We ran B3PW91 on SbGaSSe2 (space group R3m) and found that its calculated band gap is 1.59 eV.

When lanthanum scandium tantalum oxide (LaScTa2O8) (space group No. 5) (lattice fixed to that of LaLuTa2O8) is calculated with PBEsol (remark: without LO-TO splitting), the top optical phonon is 768 cm-1.

When ordered Si0.5Sn0.5 (space group No. 186) is calculated with TPSS, the calculated smallest direct gap is 0.408 eV.

When ordered W1.5Mo0.5Ru (space group No. 123) is calculated with MACE-MPA-0 (machine-learned potential), the energy of formation is 0.21 eV/atom.